Simulation summary

| Formula | Space group | System | Theory | Remark | Result |
|---|---|---|---|---|---|
| cluster of 6 Sb atoms on adsorbate-free Si(100) in the p(2×2) buckled-dimer reconstruction | - | best structure from the search, no reaction with the substrate | r2SCAN+rVV10 | this method missed its lab check; the intact adatom is only metastable | Eb/n relative to isolated adatoms (positive = attractive) 0.57 eV; E_(N−1) + E1 − EN (adsorbed clusters and isolated adatom) 1.28 eV |
| HfCp(NMe2)3 adsorbed on bare GaN(10-10) | - | not dissociated, surface concentration 0.55E14 cm-2 | HSE06-D3//r2SCAN+rVV10 | not checked against measurements; partly dissociated, with a bond stretched by over 18%; at best metastable, as a reacted form is lower in r2SCAN+rVV10 | ΔE_ads (negative means binding) -3.95 eV |
| initially bare Rh(100), after adsorbing 3.5 F per nm² | - | 1.15 nm² cell | r2SCAN+rVV10 | from a provisional projection; its electronic state is in doubt | avg. ICOHP (Rh–Rh back bonds, intact), before modification, surface Rh binding 1 added F -1.33 eV; avg. ICOHP (Rh–Rh back bonds, intact), after modification, surface Rh bound to 1 added F -1.21 eV |
| amorphous InGaZnO_x (In/Ga/Zn molar ratio 5/1/6) | - | In atom (with a share of the trapped electrons; neighbours O at 2.09, 2.25 and 2.32 Å; H at 2.21 Å; nearest metal In at 2.88 Å; 1.92 Å from the defect) at an O vacancy with one H 2.5 Å away (charge -1; as H on metal; the missing O was bonded to 3 In; the metals nearest to the vacant site are In at 1.9 Å, In at 2.2 Å, In at 2.4 Å, In at 2.5 Å and Ga at 3.6 Å) | r2SCAN | a learned potential made the glass; it may ionize in a larger cell; metals trap two of the electrons, and in HSE06 such forms are almost never as stable as charge +1; includes a lasting rearrangement of the glass | increase in s-electron count within the atomic sphere relative to the same atom without the defect 0.16 |
| VN | P-6m2 | Mn migration by the interstitial mechanism | r2SCAN | - | Bader charge of Mn in the lowest-energy configuration 0.20 e; local magnetic moment on Mn in the most stable configuration 0 Bohr magnetons; relaxation volume Ω_rel of the lowest-energy state 16.1 Å3; d_min(Mn-N) in the lowest-energy configuration 1.67 Å; d_min(Mn-V) in the lowest-energy configuration 2.13 Å |
| 1L-NbOI2 (NbOI2-type) | - | under +4% biaxial strain, relaxed from a polar initial structure | r2SCAN+rVV10 | not checked against measurements | lattice parameter along the metal-oxygen chain axis 4.050 Å; lattice vector length along the halogen-bridged axis 7.812 Å; distance between the top and bottom atomic planes 4.49 Å; metal dimerization, long minus short metal-metal distance across the halogen bridges 1.306 Å; in-plane 2D polarization 202 pC/m; effective charge from the dipole moment per metal atom divided by its polar displacement 8.2 e |
| H-terminated C(001)-2×1 diamond | - | reaction NH2(g) + H* → NH3(g) (abstraction by a radical) at a surface C atom, 1.01 nm² supercell | transition-state theory on rev-vdW-DF2//r2SCAN+rVV10 | r2SCAN+rVV10 missed its lab check on barriers | common logarithm of the barrier-crossing frequency per free site, in s⁻¹, from the gas at 1 Torr and 700 °C 4.3; common logarithm of the barrier-crossing frequency per free site, in s⁻¹, from the gas at 1 Torr and 900 °C 4.3; common logarithm of the barrier-crossing frequency per free site, in s⁻¹, from the gas at 1 Torr and 1100 °C 4.3 |
| Al0.25Ga0.75N with SiO2 films on its polar faces | - | N atom (bonded to 2 Al at 1.80 Å and 1 Ga at 1.85 Å; 0.0 Å from the defect's centre; 1.1 Å into the Al0.25Ga0.75N from the interface at the N face (000-1) of Al0.25Ga0.75N) at an N dangling bond (backed by two Al and one Ga) (charge -1; 1.1 Å into the Al0.25Ga0.75N from the interface at the N face (000-1) of Al0.25Ga0.75N) in a stack | r2SCAN ΔSCF on HSE06 geometries | atoms' shifts narrowly missed their lab check; one small model of the interface | N 1s XPS peak shift towards higher binding energy from the mean peak position inside defect-free Al0.25Ga0.75N -2.00 eV |